Calculated properties

[hybrid DFT (HSE06)] Rb2N2Cl (C2/m): maximum absolute local magnetic moment on N (atomic-sphere integration) = 0.15 Bohr magnetons
[hybrid DFT (HSE06)] LiPuVF₆ (P3̄1c, trigonal): maximum absolute local magnetic moment on Pu (atomic-sphere integration) = 4.42 Bohr magnetons, maximum absolute local magnetic moment on V (atomic-sphere integration) = 2.26 Bohr magnetons
[hybrid DFT (HSE06)] Na₃Cd₂CoO₆ (C2/m, monoclinic): maximum absolute local magnetic moment on Co (atomic-sphere integration) = 1.06 Bohr magnetons, maximum absolute local magnetic moment on O (atomic-sphere integration) = 0.17 Bohr magnetons
[hybrid DFT (HSE06)] RbMnI₂Br (I4cm, tetragonal): maximum absolute local magnetic moment on Mn (atomic-sphere integration) = 4.43 Bohr magnetons
[hybrid DFT (HSE06)] PaHSeBr (R3m, rhombohedral): maximum absolute local magnetic moment on Pa (atomic-sphere integration) = 0.78 Bohr magnetons
[hybrid DFT (HSE06)] nickel dinitrate (Ni(NO₃)₂) (Pa3̄, cubic): maximum absolute local magnetic moment on Ni (atomic-sphere integration) = 1.75 Bohr magnetons
[hybrid DFT (HSE06)] Cs₃LiV₂Cl₉ (C2/m, monoclinic): maximum absolute local magnetic moment on V (atomic-sphere integration) = 2.38 Bohr magnetons
[hybrid DFT (HSE06)] Cs₂KNiF₆ (I4/mmm, tetragonal): maximum absolute local magnetic moment on Ni (atomic-sphere integration) = 0.84 Bohr magnetons